Simulation summary

DD-PBE0 on HSE06 geometries run on alpha-Al2O3, oxygen vacancy defect (VO), spin-1/2 center with charge +1 and roughly C2 symmetry finished: combined contribution of all aluminum atoms to the net spin magnetisation = 0.67 electrons, combined contribution of all oxygen atoms to the net spin magnetisation = 0.32 electrons
HSE06 run on 2H-AlN, arsenic atom occupying a nitrogen lattice site (AsN), spin-1/2 center with charge +3 and roughly C1 symmetry finished: combined contribution of all aluminum atoms to the net spin magnetisation = 0.15 electrons, combined contribution of all arsenic atoms to the net spin magnetisation = 0.51 electrons, combined contribution of all nitrogen atoms to the net spin magnetisation = 0.34 electrons